First-principles data

Crystal, Space group, Method, Remark, Result
tetragonal MoZn2Al, "P4/mmm, #123", HISS+SOC, without LO-TO splitting, ω_max(Γ) 340 cm^-1
Mn2P, P4/nmm, r2SCAN, not the ground state; doubtful, elastic stiffness c44 70.01 GPa; Voigt-Reuss-Hill Poisson ratio ν_VRH 0.294
tetragonal NbAu2Ag, "P4/mmm, #123", r²SCAN+SOC, -, atomic volume 17.3 Å^3/atom
monoclinic ordered TiS0.5Se0.5Te, "Pm, #6", HSE06, -, DOS near EF (about ±0.2 eV) 0.209 states/eV per atom